Compound  Symmetry  System  Theory  Remark  Result
FeCo₂Sn  P4/mmm, #123  -  SevenNet-0 (machine-learned potential)  doubtful: it relaxed to a cell whose proportions differ from the given one's by over 8%  volume per atom 13.3 Å³ per atom
C₅H₃I₂N  Fmm2, #42  1 GPa  DFT-LDA  -  CBM effective mass 0.73 m₀